DFT results

triclinic BaCuN (P$\bar{1}$, triclinic), neutral interstitial hydrogen atom, 36 atoms per supercell by LDA+U -> theoretical ε(lowest unoccupied) − ε(highest occupied) 0.000 eV
tetragonal La$_3$GaO (P4/mmm, tetragonal), (110) facet, slab thickness = 10.7 Å by LDA -> WF 3.05 eV
monoclinic ZrS$_3$ (P2$_1$/m, monoclinic), magnesium on the zirconium site, substitution level 1/8 by r²SCAN+D3(BJ) -> total spin moment m$_s$ of the cell 2 μ_B, largest atomic spin magnetic moment 0.281 μ_B
MnGa5 (I4/mcm), In substituting for Ga (9-fold site), 1 in 20 by WC -> density of states N(E) averaged over approximately E$_F$ ± 0.4 eV 0.583 states/eV per atom, spin polarisation near the Fermi level -38.84 %, total spin moment m$_s$ of the cell 8.674 μ_B, largest atomic spin magnetic moment 2.173 μ_B
cubic TaRuCoZn (F$\bar{4}$3m, cubic), neutral tantalum-on-cobalt antisite, relative to the pure elements, supercell of 32 atoms by PBEsol -> E$_{form}$ 2.05 eV
tetragonal SrAgO$_2$ (P4/mmm, tetragonal) by r2SCAN -> cell length a 4.198 Å, lattice parameter c 3.363 Å, theoretical density 6.373 g cm⁻³, average nearest-neighbor distance ⟨d$_{NN}$⟩ 2.247 Å, mean Sr–neighbor distance (8 nearest neighbors) 2.690 Å
orthorhombic LaCuPdSb$_2$ (Cmme, orthorhombic), bismuth on the antimony site (4-fold site), substitution level 1/12 by PET-OMAD-S (machine-learned potential) -> energy of substitution 0.41 eV
cubic MnGa$_{12}$ (Im$\bar{3}$, cubic), (001) facet, slab thickness = 3.7 Å by HSE12s (remark: doubtful: it includes the strain energy of another functional's geometry) -> surface formation energy 0.48 J/m2
Ni2Ge3O8 (C2/m), (100) surface, 4.7 Å film by PBEsol -> EA 4.98 eV
monoclinic Ba$_2$InPbP (P2$_1$/m, monoclinic), (010) facet, slab thickness = 4.7 Å by HSEsol -> theoretical direct gap E$_g$,dir 0.666 eV
La4Zr3TiSi4 (I-42m) by PET-OMAD-S (machine-learned potential) -> modulus of rigidity (Hill average) 27.39 GPa, polycrystalline Young's modulus (Hill) 72.67 GPa, maximum zone-centre vibrational frequency of the computational cell 285.1 cm^-1, alloy formation enthalpy from the P4/nmm parent compounds LaZrSi and LaTiSi 4.532 meV/atom, ν$_H$ 0.327
tetragonal Hf$_2$Ni$_2$Au (P4/mbm, tetragonal), (100) facet, slab thickness = 10.4 Å by PBEsol -> WF 3.79 eV
rhombohedral ordered Cd$_{0.5}$Hg$_{0.5}$S (R3m, rhombohedral), (11$\bar{2}$0) facet, slab thickness = 8.3 Å by SCAN (remark: doubtful: it includes the strain energy of another functional's geometry) -> surface formation energy 0.33 J/m2
tetragonal La$_2$SnGe$_2$ (P4/mbm, tetragonal), lead on the tin site, substitution level 1/6 by r2SCAN -> density of states N(E) averaged over approximately E$_F$ ± 0.4 eV 0.429 states/eV per atom
triclinic CdBiSb (P1, triclinic), neutral bismuth-on-cadmium antisite (site 2 of 2), relative to the pure elements, supercell of 36 atoms by r²SCAN+D3(BJ)-ATM -> E$_{form}$ 0.17 eV
tetragonal RuPt$_8$ (I4/mmm, tetragonal) by r2SCAN -> density of states N(E) averaged over approximately E$_F$ ± 0.4 eV 1.467 states/eV per atom